Simulation summary

We ran hybrid DFT (HSE06) on CsCaBiBr6 (#163) and found that its computed bandgap is 4.62 eV.